Computed values

formula  case  theory  remark  shortest bond from adsorbate Cl to surface O [Å]  shortest hydrogen bond (O-H···Cl, from the surface's H to the acceptor) [Å]
atomic Cl adsorbed on hydroxylated rutile SnO2(110), with 4.7 terminal OH and 4.7 bridging OH per nm²  coverage 0.78 per nm²  r²SCAN+rVV10  -  2.33  1.98
Cl/GaN(0001) (top Ga atoms 3/4 OH, 1/4 H2O)  coverage 0.95 per nm²  r²SCAN+rVV10  the slab has an unscreened polarization field; the surface is metastable, as it has a lower form  2.33  2.19